Calculated properties

When H interstitial near the interface between Al<sub>2</sub>O<sub>3</sub> and As-terminated GaAs(001) (4.4 Å into the amorphous Al2O3 from interface 1, the upper As-terminated (001) face of GaAs against Al2O3, bonded to 1 O at charge +1, bonded to 1 Al at charge -1) is calculated with HSE06 (remark: one site in one model; its depth differs with its charge; this method missed its lab check), the (+1/-1) charge transition level above the VBM of GaAs is 0.17 eV, the CTL (+1/-1) depth below the GaAs CBM is 1.08 eV, the ε(+1/-1) − E<sub>VBM</sub>, a-Al<sub>2</sub>O<sub>3</sub> is 4.08 eV and the separation between the amorphous Al<sub>2</sub>O<sub>3</sub> conduction-band edge and the +1/-1 trap level, E<sub>C</sub> − E<sub>t</sub> is 1.35 eV.

We ran TASK on vacant O site near the boundary between HfO<sub>2</sub> and GaAs(110) (2.0 Å into the amorphous HfO2 from interface 1, the upper (110) face of GaAs against HfO2, at a site bonded to 3 Hf) (remark: one site in one model; the same calculation in HSE06 missed its lab check) and found that its (+1/0) charge transition level above the VBM of GaAs is 0.47 eV.